Calculated properties

[r2SCAN ΔSCF on r2SCAN+rVV10 geometries] Ir(111), with a quarter layer of O in fcc hollows (2×2), I atom (bonded to 3 Ir of the surface) of reacted HfI4 (split into HfI3 (on Ir and O) and I (on Ir)), coverage 0.98 per nm² (remark: its lab check passed, but had no case like this; other products may be lower): binding energy of the I 3d5/2 photoemission line (zero at the Fermi level, calibrated using one measured line) = 619.75 eV